Computed values

At the HSE06 hybrid DFT level, an O vacancy near the interface of Al2O3 on GaN(0001) (2.7 Å into the amorphous Al2O3 from interface 1, the Ga face, (0001), of GaN against Al2O3, total charge 0, reaction: the O vacancy + H2 → 2 H on its cations) (remark: one path at one site in one model; the reactants have a lower arrangement; not checked against measurements) shows a forward barrier of 0.21 eV and a reaction energy (final less initial state) of -1.48 eV.
According to HISS, a Ge dangling bond back-bonded to three Ge atoms near the GeO2/Ge(001) interface (model 2) (2.3 Å into the Ge from interface 1, total charge 0, reaction: Ge• + H2 → Ge-H + H) (remark: one path at one site in one model; the released atom ends up bonded, not free; not checked against measurements) has a forward barrier of 1.22 eV.
According to HISS, a near-interface Ga dangling bond backed by three As, HfO2 on GaAs(110) (1.0 Å into the GaAs from interface 2, the lower (110) face of GaAs against HfO2, total charge +1, reaction: Ga-H + H in a bond of the channel → bare Ga + H2) (remark: one path at one site in one model; the bonds that change differ from those named; not checked against measurements) has a forward barrier of 1.31 eV, a reverse barrier of 0.84 eV and a reaction energy (final less initial state) of 0.47 eV.
According to HISS, regular network O atom close to the interface in model 2 of amorphous SiO2 on amorphous InGaZnO4 (0.4 Å into the amorphous SiO2 from interface 1, total charge +1, reaction: O-H → H on another O, sought towards the channel's middle) (remark: one path at one site in one model; not checked against measurements) has a forward barrier of 0.27 eV, a reverse barrier of 0.28 eV and a reaction energy (final less initial state) of -0.01 eV.
According to r²SCAN+rVV10, a regular Si-O bond near the interface of nitrided SiO2 on Si(001) (0.9 Å into the amorphous SiO2 from interface 1, total charge 0, reaction: among the atoms of Si-O + H2, a step that breaks H-H and forms Si-H and O-H) (remark: one path at one site in one model; a more direct path may be much lower; a higher saddle may be missing; not checked against measurements) has a forward barrier of 2.91 eV and a reverse barrier of 0.60 eV.
At the HISS level, an N vacancy near the interface of Al2O3 on Al0.25Ga0.75N(0001) (6.1 Å into the Al0.25Ga0.75N from interface 2, the N face, (000-1), of Al0.25Ga0.75N against Al2O3, total charge +2, reaction: H in the N vacancy → the vacancy + H on a nearby anion) (remark: one path at one site in one model; not checked against measurements) shows a forward barrier of 2.55 eV.
According to HSE06 hybrid DFT, an As DB (AsGaIn back-bonded) near Al2O3/In0.5Ga0.5As(001) with As termination (1.3 Å into the In0.5Ga0.5As from interface 1, the upper As-terminated (001) face of In0.5Ga0.5As against Al2O3, total charge 0, reaction: As-H + H2O → As-OH + H2) (remark: one path at one site in one model; an end point may not be fully relaxed; more than one step, with one saddle converged; not checked against measurements) has a forward barrier of 1.72 eV and a reverse barrier of 1.16 eV.
According to r2SCAN meta-GGA, a regular O atom near the interface of amorphous Al2O3 on ZnO(11-20) (2.3 Å into the amorphous Al2O3 from interface 2, total charge +1, reaction: O-H → H on another O, sought towards the channel's middle) (remark: one path at one site in one model; an end point may not be fully relaxed; not checked against measurements) has a forward barrier of 0.48 eV, a reverse barrier of 0.68 eV and a reaction energy (final less initial state) of -0.20 eV.
At the HISS level, a regular O atom near the interface of HfO2/SiO2 on Si(001) (1.0 Å into the amorphous SiO2 from interface 1, the upper (001) face of Si against SiO2, total charge +1, reaction: H in a bond of the channel → H on the interface's O) (remark: one path at one site in one model; the reactants have a lower arrangement; not checked against measurements) shows a forward barrier of 1.49 eV and a reaction energy (final less initial state) of 0.11 eV.
According to HSE06 hybrid DFT, regular Al–O bond near the interface between amorphous In3GaZn2O8 and amorphous Al2O3 on top of it (0.0 Å into the amorphous Al2O3 from interface 1, total charge 0, reaction: among the atoms of Al-O + H2, a step that breaks In-O, In-O, Zn-O, O-Al, O-Al, Al-O and H-H and forms Ga-H, Ga-O, In-H, Zn-O, Zn-O, O-Al, O-H and Al-O) (remark: one path at one site in one model; a more direct path may be much lower; may include a change elsewhere in the stack; more than one step, with one saddle converged; not checked against measurements) has a forward barrier of 2.45 eV and a reverse barrier of 2.09 eV.
At the LC-ωPBE level, a Si dangling bond (backed by three Si, a model of the Pb1 centre) near the interface of Si(001)/Si4O5N2 interface (1.0 Å into the Si from interface 2, total charge 0, reaction: Si• + H2 → Si-H + H) (remark: one path at one site in one model; the released atom ends up bonded, not free; the same calculation in HSE06 missed its lab check) shows a forward barrier of 1.13 eV, a reverse barrier of 0.61 eV and a reaction energy (final less initial state) of 0.53 eV.
According to r2SCAN meta-GGA, a Si dangling bond backed by three C near the nitrided SiO2/4H-SiC interface on the polar faces (0.7 Å into the 4H-SiC from interface 1, the Si face, (0001), of 4H-SiC against nitrided SiO2, total charge 0, reaction: Si-H → bare Si + H on a nearby anion) (remark: one path at one site in one model; the same calculation in HSE06 missed its lab check) has a forward barrier of 3.78 eV, a reverse barrier of 0.20 eV and a reaction energy (final less initial state) of 3.58 eV.
According to HISS, an O3≡Si• dangling bond near the SiO2/Si0.75Ge0.25(001) interface, with the Si0.75Ge0.25 pseudomorphically strained to Si (3.6 Å into the amorphous SiO2 from interface 2, total charge 0, reaction: Si• + H2 → Si-H + H) (remark: one path at one site in one model; the same calculation in HSE06 missed its lab check) has a forward barrier of 0.49 eV.
According to r2SCAN meta-GGA, a regular O atom near the interface of an amorphous Al2O3 film on a bixbyite In2O3(001) surface (1.1 Å into the amorphous Al2O3 from interface 2, total charge +1, reaction: O-H → H on another O, sought towards the channel's middle) (remark: one path at one site in one model; not checked against measurements) has a forward barrier of 0.21 eV, a reverse barrier of 0.37 eV and a reaction energy (final less initial state) of -0.17 eV.
According to HSE06 hybrid DFT, a Si dangling bond (backed by two Ge and one O) near the interface of HfO2/SiO2 on Si0.75Ge0.25(001) strained to Si (0.4 Å into the Si0.75Ge0.25 from interface 4, the lower (001) face of Si0.75Ge0.25 against SiO2, total charge 0, reaction: Si-H + H′2 → Si-H′ + HH′) (remark: one path at one site in one model; the reactants have a lower arrangement; this method missed its lab check) has a forward barrier of 1.71 eV and a reaction energy (final less initial state) of -0.62 eV.
At the HSE06 hybrid DFT level, regular O atom near the a-Al2O3/a-InGa3Zn2O8 interface (5.2 Å into the amorphous Al2O3 from interface 1, total charge +1, reaction: O-H → H on another O, sought towards the channel's middle) (remark: one path at one site in one model; the reactants have a lower arrangement; not checked against measurements) shows a forward barrier of 0.52 eV and a reaction energy (final less initial state) of -0.55 eV.
At the r²SCAN+rVV10 level, a near-interface Ga dangling bond with three N back-bonds at SiO2 on both polar faces of Al0.25Ga0.75N (0.6 Å into the Al0.25Ga0.75N from interface 1, the metal face, (0001), of Al0.25Ga0.75N against SiO2, total charge 0, reaction: Ga• + H2 → Ga-H + H) (remark: one path at one site in one model; the H2 is bound to the site; the released atom ends up bonded, not free; not checked against measurements) shows a forward barrier of 0.99 eV, a reverse barrier of 0.81 eV and a reaction energy (final less initial state) of 0.18 eV.
At the HSE06 hybrid DFT level, V_O near the a-Al2O3/a-InGaZn4O7 interface (1.4 Å into the amorphous InGaZn4O7 from interface 2, total charge 0, reaction: the O vacancy + H2 → 2 H on its cations) (remark: one path at one site in one model; the reactants have a lower arrangement; not checked against measurements) shows a forward barrier of 0.53 eV and a reaction energy (final less initial state) of -0.76 eV.
At the r²SCAN+rVV10 level, an N DB with three Ga back bonds near the Si3N4/GaN interfaces on the polar faces (0.9 Å into the GaN from interface 2, the N face, (000-1), of GaN against Si3N4, total charge 0, reaction: N• + H2 → N-H + H) (remark: one path at one site in one model; the released atom ends up bonded, not free; an end point may not be fully relaxed; not checked against measurements) shows a forward barrier of 0.26 eV, a reverse barrier of 0.86 eV and a reaction energy (final less initial state) of -0.59 eV.
According to HSE06 hybrid DFT, V_O near the a-HfO2/a-SiO2 interface (0.8 Å into the amorphous SiO2 from interface 1, total charge +2, reaction: H in the O vacancy + H on a nearby anion → the vacancy + H2) (remark: one path at one site in one model; an end point may not be fully relaxed; may include a change elsewhere in the stack; more than one step, with one saddle converged; the path dips below its start; the reactants have a lower arrangement; not checked against measurements) has a forward barrier of 0.36 eV.
At the r2SCAN meta-GGA level, a near-interface N dangling bond back-bonded to two Si for Si2N2O on Si(001) (4.6 Å into the amorphous Si2N2O from interface 1, total charge 0, reaction: N-H → bare N + H on a nearby anion) (remark: one path at one site in one model; not checked against measurements) shows a forward barrier of 2.74 eV, a reverse barrier of 0.78 eV and a reaction energy (final less initial state) of 1.96 eV.
According to r2SCAN meta-GGA, an O vacancy near the interface of amorphous HfO2 on amorphous In2O3 (0.6 Å into the amorphous In2O3 from interface 1, total charge +1, reaction: H in the O vacancy → the vacancy + H on a nearby anion) (remark: one path at one site in one model; not checked against measurements) has a forward barrier of 1.13 eV.
According to r2SCAN meta-GGA, regular Si–O bond near the interface between amorphous SiO2 and amorphous ZrO2 on top of it (1.4 Å into the amorphous SiO2 from interface 1, total charge 0, reaction: Si-O + H2 → Si-H + H-O) (remark: one path at one site in one model; not checked against measurements) has a forward barrier of 3.98 eV.
At the r2SCAN meta-GGA level, a Si dangling bond (backed by two Si and one Ge) near the interface of HfO2/SiO2 on Si0.5Ge0.5(001) strained to Si (0.5 Å into the Si0.5Ge0.5 from interface 1, the upper (001) face of Si0.5Ge0.5 against SiO2, total charge 0, reaction: Si• + H2 → Si-H + H) (remark: one path at one site in one model; the bonds that change differ from those named; the released atom ends up bonded, not free; the same calculation in HSE06 missed its lab check) shows a forward barrier of 1.45 eV, a reverse barrier of 1.25 eV and a reaction energy (final less initial state) of 0.20 eV.
According to r2SCAN meta-GGA, regular O atom near the a-HfO2/a-InGaZnO4 interface (0.8 Å into the amorphous HfO2 from interface 1, total charge +1, reaction: O-H → H on another O, sought towards the channel's middle) (remark: one path at one site in one model; not checked against measurements) has a forward barrier of 0.19 eV.
At the HISS level, regular O atom near the a-Al2O3/a-InGaZnO4 interface (2.0 Å into the amorphous Al2O3 from interface 1, total charge +1, reaction: O-H → H on another O, sought towards the channel's middle) (remark: one path at one site in one model; not checked against measurements) shows a forward barrier of 0.15 eV, a reverse barrier of 0.48 eV and a reaction energy (final less initial state) of -0.32 eV.
According to HSE06 hybrid DFT, a Si dangling bond (backed by two Si and one Ge, a model of the Pb1 centre) near the interface of SiO2 on Si0.5Ge0.5(001) strained to Si (1.0 Å into the Si0.5Ge0.5 from interface 1, total charge +1, reaction: Si-H + H in a bond of the channel → bare Si + H2) (remark: one path at one site in one model; the reactants have a lower arrangement; this method missed its lab check) has a forward barrier of 0.67 eV and a reaction energy (final less initial state) of -0.03 eV.
According to HISS, V_O near the a-HfO2/a-InGa3Zn2O8 interface (0.9 Å into the amorphous HfO2 from interface 2, total charge +2, reaction: H in the O vacancy + H on a nearby anion → the vacancy + H2) (remark: one path at one site in one model; not checked against measurements) has a forward barrier of 2.01 eV, a reverse barrier of 0.37 eV and a reaction energy (final less initial state) of 1.64 eV.
At the HSE06 hybrid DFT level, a normal As-As bond close to the interface between Al2O3 and the As-terminated GaAs(001) surface (1.0 Å into the GaAs from interface 1, the upper As-terminated (001) face of GaAs against Al2O3, total charge 0, reaction: As-As + H2O → As-OH + H-As) (remark: one path at one site in one model; an end point may not be fully relaxed; not checked against measurements) shows a forward barrier of 1.91 eV, a reverse barrier of 0.58 eV and a reaction energy (final less initial state) of 1.33 eV.
According to r²SCAN+rVV10, a regular Al-Sn bond near the interface of amorphous Al2O3 on SnO(001) (0.7 Å into the SnO from interface 1, total charge 0, reaction: Al-Sn + H2 → Al-H + H-Sn) (remark: one path at one site in one model; the reactants have a lower arrangement; not checked against measurements) has a forward barrier of 2.70 eV and a reaction energy (final less initial state) of 2.49 eV.
At the r²SCAN+rVV10 level, a Ga dangling bond (backed by three N) near the interface of Si3N4 on the polar faces of Al0.25Ga0.75N (0.6 Å into the Al0.25Ga0.75N from interface 1, the metal face, (0001), of Al0.25Ga0.75N against Si3N4, total charge 0, reaction: Ga-H + HF → Ga-F + H2) (remark: one path at one site in one model; the bonds that change differ from those named; the start was held apart, and is no minimum; a doubtful saddle; no saddle lies above both ends; not checked against measurements) shows a forward barrier of 0.00 eV.
According to HSE06 hybrid DFT, regular Hf–O bond near the interface between amorphous InGaZn4O7 and amorphous HfO2 on top of it (0.9 Å into the amorphous HfO2 from interface 1, total charge 0, reaction: Hf-O + H2 → Hf-H + H-O) (remark: one path at one site in one model; the reactants have a lower arrangement; not checked against measurements) has a forward barrier of 0.21 eV and a reaction energy (final less initial state) of -0.73 eV.